compound, symmetry, theory, result, lab value
orthorhombic Y2CuInSe4, Cmcm, r2SCAN+rVV10 shifted to the HSE06 gap, refractive index along the a axis at 589 nm 3.30; refractive index at 589 nm for light polarized along b 3.10; RI at 589 nm (along c) 3.21, -
As2TeSe2, R3m, r2SCAN+rVV10 shifted to the HSE06 gap, index of refraction at 589 nm for light polarized perpendicular to the c-axis 5.84; RI at 589 nm (along c) 7.25, -
α-NaAlO2, R-3m, r2SCAN shifted to the HSE06 gap, index of refraction at 589 nm for light polarized perpendicular to the c-axis 1.66; RI at 589 nm (along c) 1.64, NaAlO2 (Pna21): refractive index = 1.566 (at 589 nm)
Bi3O4Cl, C2/c, r2SCAN shifted to the HSE06 gap, refractive index n for 589 nm light polarised nearly normal to the b–c plane 2.28; refractive index at 589 nm for light polarized along b 2.29; index of refraction at 589 nm for light polarized 4° from the c-axis 2.31, -
triclinic NaCuZr2F11, P-1, r2SCAN shifted to the HSE06 gap, index of refraction at 589 nm for light polarized 52° from the c-axis 1.44; n(589 nm) at 35° from the b axis 1.46; refractive index at 589 nm in a direction 14° from the a axis 1.47, -
orthorhombic BaCuF5, Imma, r2SCAN shifted to the HSE06 gap, refractive index along the a axis at 589 nm 1.65; refractive index at 589 nm for light polarized along b 1.79; RI at 589 nm (along c) 1.66, -
monoclinic ordered Sr0.5Ca0.5Br2, P2/m, r2SCAN+rVV10 shifted to the HSE06 gap, "RI (589 nm, ⊥ bc plane) 1.76; refractive index at 589 nm for light polarized along b 1.79; RI at 589 nm (along c) 1.79", -
triclinic C6H13N3O2S, P-1, r2SCAN+rVV10 shifted to the HSE06 gap, n(589 nm) at 20° from the b axis 1.55; refractive index at 589 nm in a direction 30° from the a axis 1.71; refractive index n for 589 nm light polarised almost normal to the a–b plane 1.78, -
triclinic C18H10BrFNNiS10, P1, r2SCAN+rVV10 shifted to the HSE06 gap, index of refraction at 589 nm for light polarized 36° from the c-axis 1.79; n(589 nm) at 27° from the b axis 1.89; refractive index at 589 nm in a direction 22° from the a axis 2.32, -
rhombohedral C12H25Cl3CuN4, R3, r2SCAN+rVV10 shifted to the HSE06 gap, index of refraction at 589 nm for light polarized perpendicular to the c-axis 1.69; RI at 589 nm (along c) 1.76, -
monoclinic C9H15NO8, P2_1, r2SCAN+rVV10 shifted to the HSE06 gap, index of refraction at 589 nm for light polarized 18° from the c-axis 1.64; refractive index at 589 nm for light polarized along b 1.66; refractive index at 589 nm in a direction 23° from the a axis 1.70, -
rhombohedral ordered CaSn0.75Ge0.25N2, R-3m, r2SCAN shifted to the HSE06 gap, index of refraction at 589 nm for light polarized perpendicular to the c-axis 2.66; RI at 589 nm (along c) 2.55, -
tetragonal ZrWO4, I4_1/amd, r2SCAN+U shifted to the HSE06 gap, index of refraction at 589 nm for light polarized perpendicular to the c-axis 2.46; RI at 589 nm (along c) 2.47, -
monoclinic Rb3Bi2ScS6, C2/m, r2SCAN shifted to the HSE06 gap+SOC, index of refraction at 589 nm for light polarized perpendicular to the ab-plane 2.71; refractive index along the a axis at 589 nm 3.36; refractive index at 589 nm for light polarized along b 3.36, -
tetragonal RbLi2TeI, I4mm, r2SCAN+rVV10 shifted to the HSE06 gap, index of refraction at 589 nm for light polarized perpendicular to the c-axis 2.06; RI at 589 nm (along c) 2.08, -
monoclinic Gd2NF3, C2/m, r2SCAN shifted to the HSE06 gap, refractive index at 589 nm in a direction 33° from the a axis 1.90; index of refraction at 589 nm for light polarized 43° from the c-axis 1.95; refractive index at 589 nm for light polarized along b 1.98, -
Tl3Nd2YTe6, C2/m, r2SCAN+rVV10 shifted to the HSE06 gap, refractive index at 589 nm for light polarized along b 3.52; refractive index along the a axis at 589 nm 3.52; index of refraction at 589 nm for light polarized perpendicular to the ab-plane 3.55, -
trigonal CaPaUS6, P-31c, r2SCAN+rVV10 shifted to the HSE06 gap, index of refraction at 589 nm for light polarized perpendicular to the c-axis 2.72; RI at 589 nm (along c) 2.43, -
monoclinic Sr2CoF6, P2_1/c, r2SCAN+U shifted to the HSE06 gap, refractive index at 589 nm in a direction 28° from the a axis 1.48; index of refraction at 589 nm for light polarized 60° from the c-axis 1.50; refractive index at 589 nm for light polarized along b 1.51, -
tetragonal Sr2Cu3O4I2, I4/mmm, r2SCAN shifted to the HSE06 gap, index of refraction at 589 nm for light polarized perpendicular to the c-axis 2.47; RI at 589 nm (along c) 1.93, -
triclinic PtInF6, P-1, r2SCAN shifted to the HSE06 gap, index of refraction at 589 nm for light polarized 49° from the c-axis 1.68; n(589 nm) at 35° from the b axis 1.69; index of refraction at 589 nm for light polarized 57° from the c-axis 1.75, -
monoclinic PtSeO3, C2/m, r2SCAN+rVV10 shifted to the HSE06 gap, refractive index n for 589 nm light polarised almost normal to the a–b plane 2.19; refractive index at 589 nm in a direction 8° from the a axis 2.30; refractive index at 589 nm for light polarized along b 2.47, -
monoclinic K3Bi2ScTe6, C2/m, r2SCAN shifted to the HSE06 gap+SOC, refractive index at 589 nm in a direction 7° from the a axis 3.52; refractive index at 589 nm for light polarized along b 3.68; refractive index n for 589 nm light polarised almost normal to the a–b plane 3.32, -
triclinic C28H28N2NiO2S4, P-1, r2SCAN+rVV10 shifted to the HSE06 gap, n(589 nm) at 44° from the b axis 1.75; index of refraction at 589 nm for light polarized 38° from the c-axis 1.87; refractive index at 589 nm in a direction 28° from the a axis 2.01, -
C6H10MnN8O, P-1, r2SCAN+rVV10 shifted to the HSE06 gap, index of refraction at 589 nm for light polarized 12° from the c-axis 1.68; n(589 nm) at 41° from the b axis 1.88; refractive index at 589 nm in a direction 36° from the a axis 2.05, -
monoclinic Fr3NpCl6, C2/m, r2SCAN+rVV10 shifted to the HSE06 gap, refractive index at 589 nm in a direction 19° from the a axis 1.65; refractive index at 589 nm for light polarized along b 1.65; index of refraction at 589 nm for light polarized 10° from the c-axis 1.69, -
trigonal PbCoOsO6, P312, r2SCAN+U shifted to the HSE06 gap, index of refraction at 589 nm for light polarized perpendicular to the c-axis 4.21; RI at 589 nm (along c) 4.15, -
tetragonal Li2CaMoF8, I-4, r2SCAN+U shifted to the HSE06 gap, index of refraction at 589 nm for light polarized perpendicular to the c-axis 1.61; RI at 589 nm (along c) 1.62, -
orthorhombic CaBi2O(PO4)2, Pnma, r2SCAN shifted to the HSE06 gap, refractive index along the a axis at 589 nm 1.99; refractive index at 589 nm for light polarized along b 1.98; RI at 589 nm (along c) 1.91, -
SrGdCuTeSe2, Cmcm, r2SCAN+rVV10 shifted to the HSE06 gap, refractive index along the a axis at 589 nm 2.95; refractive index at 589 nm for light polarized along b 2.83; RI at 589 nm (along c) 3.02, -
orthorhombic RbTaB2O6, Pmn2_1, r2SCAN shifted to the HSE06 gap, refractive index along the a axis at 589 nm 1.74; refractive index at 589 nm for light polarized along b 1.78; RI at 589 nm (along c) 1.75, -
triclinic MnNb3(PO4)6, P1, r2SCAN+U shifted to the HSE06 gap, index of refraction at 589 nm for light polarized 55° from the c-axis 1.80; n(589 nm) at 37° from the b axis 1.81; refractive index at 589 nm in a direction 25° from the a axis 1.83, -